First-principles data

compound	space group	case	functional	remark	result
Σ77 (8-23)[11-2] symmetric tilt grain boundary in fcc Al	-	-	RPBE	not checked against measurements	interfacial work of separation 1.38 J/m²
(Be, O)-codoped rock-salt Al₀.₇₅Sc₀.₂₅N with 4.17% of the cations replaced by Be and 4.17% of the anions by O	-	zero external stress, random alloy modelled by one Al₃₄Sc₁₂Be₂N₄₆O₂ SQS	r²SCAN	not checked against measurements	unit-cell parameter a 4.174 Å
BHI₂/Mo(110) adsorption system	-	-	rev-vdW-DF2	some starts fell apart, so it may be short-lived	change in zero-point vibrational energy (ZPVE) upon adsorption 0 eV; sum of net atomic Bader charges over the adsorbate -0.19 e; ΔWF on adsorption, 1.12 nm² per adsorbate -0.59 eV; highest adsorbate normal-mode frequency (harmonic approximation) 2633 cm-1
amorphous indium-zinc oxide (1:1 In:Zn)	-	O atom (bonded to 2 In and 2 Zn; 3.06 Å from the defect) at an O vacancy (charge +2; the missing O was bonded to 4 In; nearest metals In at 2.1 Å, In at 2.3 Å, In at 2.3 Å, In at 2.6 Å and Zn at 3.0 Å)	r²SCAN	not checked against measurements; a learned potential made the glass; without the cell's charged background, about 0.2 eV higher per unit of positive charge; with the core hole its sign may differ	O 1s XPS binding energy shift (initial-state approximation) referenced to the mean of all O sites in the defect-free film 0.21 eV; initial-state chemical shift of the O 1s XPS binding energy from the same atom's defect-free value 0.19 eV
otherwise bare Ge(001)-(2×1)	-	reaction SiH2* → Si* + H2(g) (elimination from an adsorbed fragment; the group's H leaves with one of its own H atoms) bridging the two atoms of one dimer (Ge and Ge), periodic surface cell, 2.56 nm²	r2SCAN+rVV10	not checked against measurements; a higher saddle may lie on the way; the saddle covers only part of the step	activation energy 1.73 eV; reverse barrier height with respect to the products in their adsorbed state 0.37 eV
an isolated pair of neutral W and Tl atoms	-	lowest electronic state found, relative to the separate atoms	scalar-relativistic PBE0	not checked against measurements; lacks spin-orbit coupling, which matters here	potential energy of interaction with the atoms 2 Å apart 4.656 eV; potential energy of interaction with the atoms 2.2 Å apart 1.158 eV; potential energy of interaction with the atoms 2.4 Å apart -0.626 eV; potential energy of interaction with the atoms 2.6 Å apart -1.378 eV
gas-phase dissociation GaMe(NHMe) → Ga(NHMe) + CH3	-	-	PBE0-D3(BJ)//ωB97X-D3(BJ)	not checked against measurements	BDE at 0 K 1.18 eV
ZnGaInO₄	P2/m, #10	Va_{Zn} center, ordered-cation model, N↑ − N↓ equivalent to 1 μB at q = +1 and 0 μB at q = 0	r²SCAN	one charge is never the lowest (negative U); this method missed its lab check	transition level ε(+1/0) measured from the VBM 0.32 eV; transition level ε(+1/0) measured down from the CBM 1.47 eV
antiperovskite PbLa₃C	-	r2SCAN-relaxed structure	r2SCAN+SOC + Boltzmann transport with a constant mean free path	not checked against measurements	Δρ_⊥/ρ_0 (orbital, averaged over three axes, Bλ = 100 T·nm) 0.47 %; Δρ_⊥/ρ_0 (orbital, averaged over three axes, Bλ = 1000 T·nm) 15 %; relative resistivity change from orbital motion in a longitudinal magnetic field, averaged over three axes at Bℓ = 100 T nm 0.080 %; relative resistivity change from orbital motion in a longitudinal magnetic field, averaged over three axes at Bℓ = 1000 T nm 1.6 %
bare (0001)-oriented β-Si₃N₄ surface	-	surface N atom (bonded to 2 Si, and to Zn of the adsorbate; 0.2 Å below the adsorbate-free surface's top heavy atom; N-Si 1.63 to 1.74 Å, N-adsorbate Zn 2.17 Å) beside reacted ZnEt2 (split into C2H5Zn (on N and Si) and C2H5 (on Si)), areal coverage of 0.67 per square nanometer	PBEsol ΔSCF on r2SCAN+rVV10 geometries	its lab check passed, but had no case like this; the surface is metastable, as it has a lower form; other products may be lower	N 1s core-level binding energy (CLBE, from the surface's pre-adsorption vacuum level, aligned to one measured peak) 402.98 eV; N 1s binding energy shift relative to the substrate peak 0.17 eV
solid-state SbCl₅	-	molecular crystal, space group C2221	rev-vdW-DF2	-	calculated density 2.674 g cm⁻³; min(a, b, c) 7.390 Å; intermediate unit cell dimension 7.876 Å; largest of the lattice parameters a, b and c 12.761 Å
MgO	-	Nᵢ center	HSE06	-	shortest N–O bond length, q = +3 1.40 Å; shortest N–O bond length, q = +1 1.22 Å; shortest N–O bond length, q = 0 1.32 Å; shortest N–O bond length, q = -1 1.44 Å
α-quartz SiO2(0001) with 9.7 geminal silanols per nm²	-	Al atom (bonded to 3 C, and to O of the surface) of intact adsorbed AlMe3, coverage 0.70 per nm²	r2SCAN ΔSCF on r2SCAN+rVV10 geometries	its lab check passed, but had no case like this; its calibration, in a metal, may not carry over	Al 2p3/2 core-level binding energy (CLBE, from the surface's pre-adsorption vacuum level, aligned to one measured peak) 77.90 eV
the reaction Al(CH3CH(CH2)CH3)2(Cp)* → Al(CH3CH(CH2)CH3)2* + (Cp)* on Al/Co-terminated CoAl(110)	-	-	harmonic transition-state theory on r2SCAN+rVV10//rev-vdW-DF2	the same calculation in rev-vdW-DF2 missed its lab check on barriers; the energy of spin polarization is rev-vdW-DF2's; the barrier may be too low, as DFT didn't follow the whole path; the slab's lower magnetic state isn't used	log10 of the forward rate constant in s⁻¹ at 200 °C 5.3; log10 of the forward rate constant in s⁻¹ at 300 °C 6.8; log10 of the forward rate constant in s⁻¹ at 400 °C 7.9; base-10 logarithm of the per-site reverse rate constant in s⁻¹ at 300 °C and unit coverages 5.9; log₁₀ of the surface reaction probability per collision from the gas phase at 300 °C 0.0
gaseous Mo(NH2)2⁻	-	quartet, anion of: diamidomolybdenum	ωB97X-D3(BJ)	-	ZPE 1.312 eV; lowest harmonic vibrational frequency 73 cm-1; highest ν_harm 3613 cm-1
InP	-	Ge_{P} center, most stable configuration of each charge state	DD-r2SCAN	-	ΔV_rel (q = -1, E_F = E_V) 6.5 Å³; V_rel (q = -1, E_F = CBM) -7.5 Å³; change in formation energy per unit tensile biaxial strain in the (001) plane for charge state -1 with the Fermi level at the valence band maximum -26 meV/%; ∂E_form/∂ε for [110] uniaxial loading with free lateral relaxation, tensile strain positive, charge -1, Fermi energy at the VBM -13 meV/%